Computed values

| Compound | Space group | Case | Functional | Remark | Result |
|---|---|---|---|---|---|
| NiTi2 | Fd-3m, no. 227 | - | optB88-vdW | - | DOS near E_F (about ±0.4 eV) 1.500 states/eV per atom |
| CuURbS3 | Cmcm, no. 63 | - | DFT-LDA | - | DOS near E_F (about ±0.4 eV) 1.044 states/eV per atom; spin polarisation in the vicinity of the Fermi level 95.63 %; maximum spin magnetic moment on a single atom 1.755 Bohr magnetons |
| Ca5Ag | C2/m | - | optB88-vdW | - | DOS near E_F (about ±0.4 eV) 1.067 states/eV per atom |
| Ti5Mo2C7 | R-3m | Si substituting for C (site 4 of 4), 4.76% Si | DFT (PBEsol) | - | DOS near E_F (about ±0.4 eV) 0.325 states/eV per atom |
| Pt12NbTi3 | P4/mmm, no. 123 | - | AM05 | - | DOS near E_F (about ±0.4 eV) 0.996 states/eV per atom |
| TaZr3Y3N8 | R-3m, no. 166 | neutral native yttrium interstitial, periodic cell with 60 atoms | r2SCAN meta-GGA | doubtful | DOS near E_F (about ±0.4 eV) 0.155 states/eV per atom |
| Sr2MgRh4Ge3 | C222 | Ga substituting for Ge (4-fold site), 1 in 9 | HSE06 hybrid DFT | - | DOS near E_F (about ±0.4 eV) 0.311 states/eV per atom |
| D022 Pd3Ta | - | molybdenum-on-palladium substitution (site 1 of 2), 1/27 substitution | HSE12s | - | DOS near E_F (about ±0.4 eV) 0.344 states/eV per atom |
| W2Nb2Se5Te3 | P1, no. 1 | bismuth-on-tellurium substitution (site 3 of 3), 1/6 substitution | DFT-LDA | - | DOS near E_F (about ±0.4 eV) 0.496 states/eV per atom |
| AlInAg6 | R-3, no. 148 | magnesium-on-indium substitution, 1/4 substitution | HSE06 hybrid DFT | - | DOS near E_F (about ±0.4 eV) 0.248 states/eV per atom |
| Ni2Pt3Fe7 | P2/m, no. 10 | cobalt-on-iron substitution (site 4 of 5), 1/14 substitution | r2SCAN meta-GGA | - | DOS near E_F (about ±0.4 eV) 0.645 states/eV per atom; spin polarisation in the vicinity of the Fermi level -57.41 %; net spin magnetic moment per cell 45.76 Bohr magnetons; maximum spin magnetic moment on a single atom 3.056 Bohr magnetons |
| Au3Ni | P4/mmm, no. 123 | neutral vacant gold site (12-fold site), periodic cell with 32 atoms | r2SCAN meta-GGA | doubtful: the average over energy may be far from the value at the Fermi level itself, and can even change the other way | DOS near E_F (about ±0.4 eV) 0.978 states/eV per atom |